First-principles data

Formula, Space group, System, Functional, Remark, Result, experiment
W2Mo, Cmcm, -, r2SCAN, -, electronic density of states near the Fermi level (within about 0.2 eV) 0.453 states/eV per atom, -
Fe2V2O7, "C2/c, no. 15", -, r2SCAN, -, electronic density of states near the Fermi level (within about 0.4 eV) 0.375 states/eV per atom; spin polarization near the Fermi level -99.86 %; largest on-site spin moment 3.641 Bohr magnetons, -
TiSe5, Cmcm, -, r2SCAN+D3(BJ), -, formation energy from the elements -0.6 eV/atom, -
SnTeS4, "P-1, no. 2", "P-1 configuration, 58% heteroatomic pairs", rev-vdW-DF2, -, energy relative to the C2/m ordering -4.799 meV per atom, -
tetragonal bismuth titanate, -, -, r2SCAN, -, lattice parameter a 3.817 Å; unit-cell parameter c 32.78 Å; mass per unit volume 8.147 g/cm³; average nearest-neighbor distance 2.038 Å; shortest Bi–neighbor distance in the first coordination shell 2.292 Å; largest Bi–ligand distance in the first coordination shell 2.902 Å, "a = 3.866 Å (Aurivillius, I4/mmm), density 7.96 g/cm³ (tetragonal)"
HfTiGe2O8, "I-4, no. 82", under biaxial strain of +1.6% in the (001) plane, r2SCAN, -, out-of-plane strain ε⊥ for the (001) orientation -1.385 %, -
Zr2N2Te, Immm, "+3% biaxial strain in the (001) plane, other dimensions held", HSE06, -, E_onset (α = 10 μm⁻¹) 3.007 eV; R(589 nm) 26.18 %; index of refraction at 589 nm 3.094; extinction coefficient at 589 nm 0.056; index of refraction at 193 nm 1.873; extinction coefficient at 193 nm 1.536, -
ScB2N3, "P63/m, no. 176", fixed AlB2N3 cell, r2SCAN+rVV10, -, average nearest-neighbor distance 1.494 Å; Sc-site bond length averaged over the 3 nearest neighbours 1.976 Å, -
SrMoF6, "Fm-3m, no. 225", -, PBEsol, -, magnetic moment 0.2 μB per atom, -
IrBiS, P213, -3.6% uniaxial strain along [001], PBEsol, -, total energy per atom referenced to zero strain 19.85 meV per atom; uniaxial stress (tension positive) -9.217 GPa, -
Ni10HgAu, "C2/m, no. 12", +6.75% [010]/[100] shear strain, PBEsol, -, magnetic moment 0.4 μB per atom, -
CaMnRhP2, "I-4m2, no. 119", -, MACE-MPA-0 (machine-learned potential), -, min. optical phonon freq. at Γ (imag. as negative) 144.1 cm⁻¹, -
LiTaO3 (lithium tantalate), "Pnma, no. 62", under 3 GPa, HSE06, -, lattice parameter a 5.049 Å; b-axis lattice constant 8.328 Å; unit-cell parameter c 4.676 Å; mass per unit volume 7.968 g/cm³; average nearest-neighbor distance 1.902 Å, "LiTaO3 (trigonal, R3c) at ambient pressure: density 7.45 g/cm³ (single crystal, 298 K)"
TlSnSbBr6, "P312, no. 149", -, PET-OMAD-S (machine-learned potential), -, Hill shear modulus 3.90 GPa; modulus of elasticity (Hill average) 10.74 GPa; elastic constant C11 23.02 GPa; elastic constant C12 17.24 GPa; elastic constant C13 11.12 GPa; elastic constant C33 14.68 GPa, -
Y3PtAg2, "P4/mmm, no. 123", -, MACE-MPA-0 (machine-learned potential), -, Hill shear modulus 30.28 GPa; modulus of elasticity (Hill average) 79.69 GPa; elastic constant C11 110.6 GPa; elastic constant C12 52.12 GPa; elastic constant C13 53.38 GPa; elastic constant C33 110.7 GPa, -
Y2CoNi4Si3, "P-4m2, no. 115", [100] axis strained uniaxially by +2%, r2SCAN, -, R(589 nm) 55.97 %; index of refraction at 589 nm 2.538; extinction coefficient at 589 nm 3.247; index of refraction at 193 nm 1.816; extinction coefficient at 193 nm 1.778, -
C4H6O2Se2, P-1, -, HSE06+D3, doubtful, effective mass of electrons 4.62 mₑ, -
CsGdCdSe3, Cmcm, -, r2SCAN, -, calculated Eg 2.3 eV, "band gap 2.54 eV (single crystal, (001) face)"
La3FeAl2O9, Cmmm, +1.6% uniaxial strain along [010], PBEsol, -, electronic density of states near the Fermi level (within about 0.4 eV) 0.206 states/eV per atom; spin polarization near the Fermi level -76.62 %; largest on-site spin moment 1.051 Bohr magnetons, -
sinoite (disilicon dinitride oxide), -, -, PBEsol, -, ε∞ (isotropic average) 3.392; polarization-averaged long-wavelength refractive index 1.842, "refractive index 1.74 (sinoite, at 589 nm, least principal value)"
Cu2AlGaSe4, "I-4, no. 82", -, LDA, -, effective mass of electrons 0.08 mₑ, -
TiNbCu4Al2, "P4/mmm, no. 123", under biaxial strain of +1% in the (001) plane, r2SCAN, doubtful, total energy per atom referenced to zero strain 1.202 meV per atom, -
CaAuZn2Ga, "I4mm, no. 107", -, r2SCAN, -, elastic constant C33 106.9 GPa; elastic constant C44 24.14 GPa; isotropic Poisson ratio (VRH) 0.375; polycrystalline P-wave velocity 3.640 km s⁻¹; polycrystalline transverse sound velocity 1.630 km s⁻¹; θD^el 203.7 K, -
Bi (bismuth), "Pnma, no. 62", -, MS1, doubtful, R(589 nm) 98.06 %; index of refraction at 589 nm 0.144; extinction coefficient at 589 nm 5.318; index of refraction at 193 nm 1.756; extinction coefficient at 193 nm 2.249, "Bi (R-3m): refractive index 1.9 (at 589.3 nm, bulk metal)"